DFT results

crystal, case, functional, remark, result
Au(111)/wz-Al0.67Sc0.33N(0001)/Au(111) heterostructure under short-circuit conditions, "film: 8 cation layers, single domain, alloy ordering: zigzag minority-cation chains, electrodes: FCC Au strained to film, interfaces: abrupt", TASK on r²SCAN+rVV10 geometries, the same calculation in r2SCAN+rVV10 missed its lab check; an electrode reconstructed; includes any change in the interface's bonding, change in electron barrier height on polarisation reversal (pointing away from the electrode minus towards it) 0.86 eV
reaction Mo((CH3)3CN)2(NH2)* → Mo((CH3)3CN)2(NH)* + H* on Mo/N-terminated β-Mo2N(001), -, rev-vdW-DF2, this method puts whole depositions too far uphill; the program warned about an electronic state, reaction energy with each species adsorbed separately -0.07 eV